First-principles data

MgZn2As2P4 (P-42m, No. 111), neutral Zn vacancy, 36-atom supercell, referenced to the pure elements / LDA / defect formation energy: 0.92 eV
KHgSb(11-20) (P63/mmc, No. 194), film 7.2 angstroms in thickness / PBEsol / ionization potential: 3.86 eV
Li2IrGa (F-43m) / PBEsol / calculated band gap: 0.00 eV
In2GaP3 (P3m1, No. 156), Cd incorporated on the In sublattice (site 2 of 2), 1 of 8 replaced / PBEsol / substitution energy: 0.90 eV